Calculated properties

## orthorhombic tridymite (SiO2) (space group C2221), (110) surface, 13.1 Å film
PBE results
mean distance to the nearest neighbour: 1.593 Å
distance between the film's outermost nuclei: 12.04 Å
shortest distance between two atoms: 1.535 Å

## Fe-Co-Ni compound FeCoNi2 (space group Pmmm), (110)-oriented surface, thickness t = 8.0 Å
PBEsol results
mean distance to the nearest neighbour: 2.406 Å
distance between the film's outermost nuclei: 6.029 Å
shortest distance between two atoms: 2.375 Å

## Mo-Pt compound MoPt2 (space group Immm), (001)-oriented surface, thickness t = 12.5 Å
PBE results
mean distance to the nearest neighbour: 2.730 Å
distance between the film's outermost nuclei: 10.97 Å
shortest distance between two atoms: 2.708 Å

## Cd2HgSSe2 (space group Imm2), (100)-oriented surface, thickness t = 6.4 Å
PBEsol results
mean distance to the nearest neighbour: 2.546 Å
distance between the film's outermost nuclei: 4.764 Å

## thorium titanium oxide (ThTi2O6) (space group C2/m), (010)-oriented surface, thickness t = 5.7 Å
r2SCAN results
mean distance to the nearest neighbour: 1.891 Å
distance between the film's outermost nuclei: 4.646 Å
shortest distance between two atoms: 1.734 Å

## Cu2GeSe3 (space group Cc), (010)-oriented surface, thickness t = 11.9 Å
r2SCAN results
mean distance to the nearest neighbour: 2.370 Å
distance between the film's outermost nuclei: 10.32 Å
shortest distance between two atoms: 2.328 Å

## Ti-W compound TiW6 (space group C2/m), (110)-oriented surface, thickness t = 4.3 Å
PBEsol results
mean distance to the nearest neighbour: 2.490 Å
distance between the film's outermost nuclei: 3.140 Å
shortest distance between two atoms: 2.444 Å

## CsKS (space group F-43m), (110) surface, 5.5 Å film
PBEsol results
mean distance to the nearest neighbour: 3.122 Å
distance between the film's outermost nuclei: 3.507 Å
shortest distance between two atoms: 3.019 Å

## Ga3PAs2 (space group I-4m2), (100)-oriented surface, thickness t = 5.9 Å
PBEsol results
mean distance to the nearest neighbour: 2.397 Å
distance between the film's outermost nuclei: 4.487 Å
shortest distance between two atoms: 2.348 Å

## Sn3STe2 (space group P-3m1), (10-10)-oriented surface, thickness t = 7.5 Å
PBEsol results
mean distance to the nearest neighbour: 2.800 Å
distance between the film's outermost nuclei: 7.244 Å
shortest distance between two atoms: 2.674 Å

## strontium cobalt arsenide (SrCo2As2) (space group I4/mmm), (101)-oriented surface, thickness t = 7.5 Å
PBE results
mean distance to the nearest neighbour: 2.458 Å
distance between the film's outermost nuclei: 6.371 Å
shortest distance between two atoms: 2.244 Å

## NiCuAl2 (space group Imm2), (100) surface, 5.5 Å film
PBEsol results
mean distance to the nearest neighbour: 2.376 Å
distance between the film's outermost nuclei: 4.371 Å
shortest distance between two atoms: 2.353 Å

## TiRh (space group P-6m2), (11-20) surface, 10.0 Å film
PBEsol results
mean distance to the nearest neighbour: 2.586 Å
distance between the film's outermost nuclei: 8.613 Å
shortest distance between two atoms: 2.537 Å

## rutile VO2, (001)-oriented surface, thickness t = 5.6 Å
PBEsol results
mean distance to the nearest neighbour: 1.775 Å
distance between the film's outermost nuclei: 4.412 Å
shortest distance between two atoms: 1.741 Å

## 6H-CdI2 (space group P3m1), isolated sheet, 2 ML
PBE+D3(BJ) results
mean distance to the nearest neighbour: 2.999 Å
height between the outermost atoms: 10.33 Å
mean spacing of the layers: 6.862 Å

## β-PtI2 (space group P21/c), (110) surface, 10.3 Å film
PBEsol results
mean distance to the nearest neighbour: 2.588 Å
distance between the film's outermost nuclei: 8.473 Å
shortest distance between two atoms: 2.529 Å

## PbGeCTe (space group R3m), sheet, 2 layers
rev-vdW-DF2 results
mean distance to the nearest neighbour: 2.289 Å
height between the outermost atoms: 14.82 Å
mean spacing of the layers: 9.106 Å

## Zr3VO8 (space group Immm), (001) surface, 3.4 Å film
PBE results
mean distance to the nearest neighbour: 1.973 Å
distance between the film's outermost nuclei: 2.435 Å
shortest distance between two atoms: 1.862 Å

## Co2NiSi6 (space group P-3m1), (11-20) surface, 7.5 Å film
PBEsol results
mean distance to the nearest neighbour: 2.290 Å
distance between the film's outermost nuclei: 5.781 Å
shortest distance between two atoms: 2.256 Å

## barium silicide (BaSi) (space group Cmcm), (100)-oriented surface, thickness t = 4.9 Å
r2SCAN results
mean distance to the nearest neighbour: 2.803 Å
distance between the film's outermost nuclei: 3.398 Å
shortest distance between two atoms: 2.419 Å

## NiTeSe (space group P3m1), (11-20) surface, 9.2 Å film
PBEsol results
mean distance to the nearest neighbour: 2.364 Å
distance between the film's outermost nuclei: 7.566 Å
shortest distance between two atoms: 2.283 Å

## GeSb2Se2Te2 (space group R-3m), (10-11) surface, 3.5 Å film
r2SCAN results
mean distance to the nearest neighbour: 2.764 Å
distance between the film's outermost nuclei: 3.592 Å
shortest distance between two atoms: 2.699 Å

## MoReS4 (space group C2/m), sheet, 1 layer
PBE+D3(BJ) results
mean distance to the nearest neighbour: 2.389 Å
height between the outermost atoms: 3.310 Å
lattice constant a: 3.097 Å
lattice constant b: 5.488 Å

## hexagonal Na3Bi (space group P63/mmc), (0001) surface, 19.3 Å film
PBEsol results
mean distance to the nearest neighbour: 3.156 Å
distance between the film's outermost nuclei: 17.45 Å
shortest distance between two atoms: 3.122 Å